Calculated properties

Hg₉Sr₃TeS₁₁ in C2 was studied in r2SCAN+rVV10, where its volume equals 25 Å³/atom.
Within PBEsol, Ti3Nb2B4C4 in R-3m is found to have a volume of 9 Å³/atom.